Computed values

Calculations on a (151)-oriented surface of Bi2Ag2La (Cmcm) with the study of adsorption in HSE06 (starting from r2SCAN's structures) yield a hydrogen adsorption energy calculated with the HSE06 hybrid functional of -0.09 eV, a sulfur adsorption energy calculated with the HSE06 hybrid functional of -0.91 eV and an E_ads(H) − E_ads(S) (HSE06) of 0.82 eV.
With the study of adsorption in HSE06 (starting from r2SCAN's structures), we obtain for a (001)-oriented surface of RuBaB (P4/nmm) a hydrogen adsorption energy calculated with the HSE06 hybrid functional of -0.704 eV.